A Ti-on-Ta substitution (site 2 of 2) in YLuTa2O8 (#3) (1/4 substitution) was studied in MS2 (remark: doubtful: it includes the strain energy of another functional's geometry), where its energy of substitution equals 2.14 eV. The (010) surface of HfZrNbN3 (Imm2) (8.9 Å film) was studied in LDA, where its workfunction equals 2.64 eV. Within HSE06@PBE, a nanosheet of AlOCl (aluminum oxychloride) (#59) (3-layer stack) is found to have an electron affinity (EA) of 1.60 eV. Within PBE, a neutral missing Fe atom in Pt3Fe (#123) (32 atoms/cell) is found to have a mean radial shift ⟨Δr⟩ of the defect's first neighbours (negative if inward) of -0.014 Å and a largest displacement magnitude among host-lattice atoms of 0.023 Å.